evGW0@r2SCAN gives MgCd2WO6 in R3 (remark: doubtful: differences from other cells or methods may come from unequal k-meshes, smearings or other settings) a computed band gap of 4.07 eV.

LDA gives Mg2Sc2Zr in I4/mmm an average DOS within approximately ±0.2 eV of the Fermi level of 0.923 states/eV per atom.

rVV10 predicts that SnO in Pmn2_1 ((001) plane strained biaxially by +2%, remaining dimensions unchanged) has an E_strain of 3.316 meV atom⁻¹ and an average in-plane stress (tensile positive) of 1.269 GPa.

r2SCAN gives Cd3Hg3Se5Te in P3m1 (-1% biaxial strain in the (10-10) plane) a cell length c of 21.34 Å, a density of 6.761 g/cm^3, a mean nearest-neighbour (NN) spacing of 2.670 Å, a distance from selenium to the closest atom in its first coordination shell of 2.642 Å, a maximum distance from Se to its first-shell neighbors of 2.681 Å and a perpendicular strain ε⊥ along the (10-10) normal of 1.168 %.

r2SCAN gives ordered Hf1.5Zr0.5CS in P3m1 a ρ(300 K) of 15.2 μΩ cm.

r2SCAN+SOC gives TiZrCGe in P-6m2 an average DOS within approximately ±0.2 eV of the Fermi level of 0.373 states/eV per atom.

PET-OMat-S (machine-learned potential) predicts that KLiTe in Pnma has a Hill shear modulus of 12.84 GPa, a VRH Young's modulus of 31.43 GPa, a VRH Poisson's ratio of 0.224, a longitudinal sound velocity vl (polycrystalline) of 3.332 km s⁻¹, an aggregate shear-wave velocity VS of 1.987 km s⁻¹ and a θD from elastic constants of 211.8 K.

PBEsol gives SrLi2PtPb in I4mm a compression modulus of 38 GPa.